DFT results

Ba2Pt4Zn3In (space group #115) by r2SCAN meta-GGA -> n(In 5s) per atom summed over filled states 1.5, In 5s-band center vs. EF (occupied states) -5.66 eV, n(In 5p) per atom summed over filled states 2.3, In 5p-band center vs. EF (occupied states) -3.44 eV